Simulation summary

Within PBE with spin-orbit coupling, by independent particles and with the shift to HSE06's gap, Cl1 F1 Sn1 (space group Pnma, orthorhombic) (gap: HSE06, wavelength: 532, thickness: 500) is found to have an independent-particle electronic dielectric constant ε_∞ with SOC of 4.17.